According to HSE06 on r²SCAN geometries, 1.56 at.% Te-substituted Ge (Fd-3m, impurity density 6.8×10²⁰ cm⁻³) (periodic array of neutral dopants, at the undoped r2SCAN lattice, no spin-orbit coupling, conduction band edge taken at L) (remark: not checked against measurements) has a shift with doping of the lowest-lying state of the split conduction band minimum (CBM) of -0.492 eV, a fraction of conduction-band-edge spectral weight in the lowest of the split levels of 17 %, a doping-induced shift of the second-lowest level of the split conduction band edge of -0.088 eV and a fraction of conduction-band-edge spectral weight in the second lowest of the split levels of 74 %.